Computed values

When TiZnGa (P-6m2) is calculated with PBEsol, the Debye temperature from elastic constants is 476.6 K. When CsSe2Tl (I4/mcm) is calculated with PBEsol, the Debye temperature from elastic constants is 131.2 K.